Simulation summary

formation of Ta(CH₃O)₂(NH)* and CH₃OH* from Ta(CH₃O)₃(NH)* and H* on the nitrogen-terminated (10-11) facet of ε-TaN; harmonic transition-state theory on r2SCAN+rVV10//rev-vdW-DF2 (remark: the same calculation in rev-vdW-DF2 missed its lab check on barriers; a lower path, on which other bonds change too, may exist; only an estimate, as no saddle converged); log10 of the forward rate coefficient in s⁻¹ per surface site at 200 °C, for unit coverages of the reactants -10.7; log10 of the forward rate coefficient in s⁻¹ per surface site at 300 °C, for unit coverages of the reactants -6.2; log10 of the forward rate coefficient in s⁻¹ per surface site at 400 °C, for unit coverages of the reactants -3.1; log10(k_rev/s⁻¹) at 300 °C, per site at unit coverages 1.6
the reaction Ir(chd)* + O* → Ir(cyclo[CH2CHCHCHCHCH])* + OH* on Ir(100), chd: 1,3-cyclohexadiene; harmonic transition-state theory on optB88-vdW//rev-vdW-DF2 (remark: the same calculation in rev-vdW-DF2 missed its lab check on barriers); log10 of the forward rate coefficient in s⁻¹ per surface site at 200 °C, for unit coverages of the reactants 5.0; log10 of the forward rate coefficient in s⁻¹ per surface site at 300 °C, for unit coverages of the reactants 6.3; log10 of the forward rate coefficient in s⁻¹ per surface site at 400 °C, for unit coverages of the reactants 7.3; log10(k_rev/s⁻¹) at 300 °C, per site at unit coverages 3.4
reaction Ni(tmeda)Cl2* → NiCl2* + tmeda* on Al-terminated NiAl(100), tmeda: tetramethylethylenediamine; harmonic transition-state theory on RPBE//rev-vdW-DF2 (remark: may be bound too weakly, as this method favours another spin; the barrier may be far too high, as the path may not begin at the reactant's lowest pose; it probably has a faster way to split; only an estimate, as no saddle converged); decadic logarithm of the forward rate coefficient in s⁻¹ at 200 °C 9.1; decadic logarithm of the forward rate coefficient in s⁻¹ at 300 °C 10.1; decadic logarithm of the forward rate coefficient in s⁻¹ at 400 °C 10.8; log10(k_rev/s⁻¹) at 300 °C, per site at unit coverages 9.8; common logarithm of the reaction probability per molecule striking the surface from the gas at 300 °C 0.0
CH₃CH* → CH₂CH* + H* on θ-CuAl₂(101) (Al/Cu-terminated); harmonic transition-state theory on rev-vdW-DF2 (remark: this method missed its lab check on barriers); decadic logarithm of the forward rate coefficient in s⁻¹ at 200 °C 2.3; decadic logarithm of the forward rate coefficient in s⁻¹ at 300 °C 4.1; decadic logarithm of the forward rate coefficient in s⁻¹ at 400 °C 5.3; log10(k_rev/s⁻¹) at 300 °C, per site at unit coverages 4.0
reaction Ru(CH2CHCHCH2)(PhEt)* → Ru(PhEt)* + CH2CHCHCH2* on Ru(0001) precovered with 3.8 NH per nm², 1.59 nm² cell, PhEt: ethylbenzene; harmonic transition-state theory on RPBE//rev-vdW-DF2 (remark: a bond is so stretched that an adsorbate may be little more than its pieces; the barrier may be far too high, as the path may not begin at the reactant's lowest pose; DFT didn't follow the whole path; may be too fast, as any rise to the separated fragments isn't counted; the reactant is unbound in this method, so this means little); decadic logarithm of the forward rate coefficient in s⁻¹ at 200 °C 1.5; decadic logarithm of the forward rate coefficient in s⁻¹ at 300 °C 3.4; decadic logarithm of the forward rate coefficient in s⁻¹ at 400 °C 4.8
decomposition of surface-bound SiH₂I₂ to surface-bound SiH₂I and I on Si-terminated NiSi₂(111) bearing an I precoverage of 6.1 per nm², simulation cell of 1.15 nm² in the surface plane; harmonic transition-state theory on r2SCAN+rVV10//rev-vdW-DF2 (remark: the same calculation in rev-vdW-DF2 missed its lab check on clean surfaces' barriers); decadic logarithm of the forward rate coefficient in s⁻¹ at 200 °C 4.4; decadic logarithm of the forward rate coefficient in s⁻¹ at 300 °C 5.8; decadic logarithm of the forward rate coefficient in s⁻¹ at 400 °C 6.7; log10(k_rev/s⁻¹) at 300 °C, per site at unit coverages 5.5; decadic logarithm of the reactive sticking coefficient at 300 °C in the absence of blocking by the layer -5.8
surface step Al(C₂H₅)₂Br* → Al(C₂H₅)Br* + C₂H₅* on Al-terminated ZrAl₃(110) with the D0₂₃ structure; harmonic transition-state theory on rev-vdW-DF2 (remark: this method missed its lab check on barriers; no saddle, as the path falls straight to the products); decadic logarithm of the forward rate coefficient in s⁻¹ at 200 °C 11.9; decadic logarithm of the forward rate coefficient in s⁻¹ at 300 °C 11.9; decadic logarithm of the forward rate coefficient in s⁻¹ at 400 °C 12.0; log10(k_rev/s⁻¹) at 300 °C, per site at unit coverages 10.4; common logarithm of the reaction probability per molecule striking the surface from the gas at 300 °C 0.0
bond scission in SiH₃Cl* yielding SiH₃* + Cl* on Si-terminated Mo₃Si(110) after adsorption of an additional 8.9 Si atoms nm⁻², simulation cell of 1.35 nm² in the surface plane; harmonic transition-state theory on RPBE//rev-vdW-DF2 (remark: the reactant is unbound in this method, so this means little); decadic logarithm of the forward rate coefficient in s⁻¹ at 200 °C 5.1; decadic logarithm of the forward rate coefficient in s⁻¹ at 300 °C 6.2; decadic logarithm of the forward rate coefficient in s⁻¹ at 400 °C 7.0